Simulation summary

We ran rev-vdW-DF2 on Ga2MgTe4 in I-42m and found that its net magnetic moment μ is 0.00 Bohr magnetons per atom. We ran DFT-r2SCAN on FeCoF7 in P-1 and found that its net magnetic moment μ is 0.00 Bohr magnetons per atom. When O3-potassium chromium disulfide is calculated with DFT-PBE, the net magnetic moment μ is 0.75 Bohr magnetons per atom. We ran HSE06+D3 on TCCA (C3O3N3Cl3) in C2/c and found that its net magnetic moment μ is 0.00 Bohr magnetons per atom. When CsHPO3 in P-1 is calculated with r2SCAN+rVV10, the net magnetic moment μ is 0.00 Bohr magnetons per atom. We ran r2SCAN+rVV10 on Rb7Br9 in Pccm and found that its net magnetic moment μ is 0.00 Bohr magnetons per atom. When RbV3O6 in P-1 is calculated with r2SCAN+U (remark: the magnetic order is undecided), the net magnetic moment μ is 0.40 Bohr magnetons per atom. When PbPdLa in P-62m is calculated with DFT-r2SCAN, the net magnetic moment μ is 0.00 Bohr magnetons per atom.